First-principles data

Formula & Space group & Case & Method & Remark & Specific surface energy [J/m2] \\
\hline
BaCaCdPAs & Cmc21 & (110) surface, 12.7 Å film & DFT (LDA) & doubtful: it includes the strain energy of another functional's geometry & 0.95 \\
RaCd2P2 & P-3m1 & (11-20) surface, 6.6 Å film & DFT-HSE06 & - & 0.59 \\
Pd2PtGe2 & Cmc21 & (010) surface, 6.8 Å film & DFT-PBEsol & - & 1.09 \\
IrSnTe₄ & C2/m & (010)-oriented surface, 6.1 Å thick film & DFT-PBEsol & - & 0.67 \\